Calculated properties

formula & space group & theory & remark & ΔH$_{mix}$ relative to LaInZnTe$_{3}$ (P21/m) and LaInZnSe$_{3}$ (P21/m) [meV atom⁻¹] \\
\hline
ZnInLaTe2Se & Pm & AM05+U & doubtful: it includes the strain energy of another functional's geometry & 8.619 \\